{"formula": "indium antimonide (InSb)", "sg": "P-6m2", "case": "constrained to the InBi lattice", "xc": "DFT (r2SCAN)", "density of electronic states g(E) within roughly 0.2 eV on either side of the Fermi level [states/eV per atom]": 0.534, "average band velocity magnitude at EF [10⁵ m/s]": 9.608}
{"formula": "Hf2PdSi2", "sg": "C2/m", "xc": "SOGGA11", "formation enthalpy [eV per atom]": -0.8}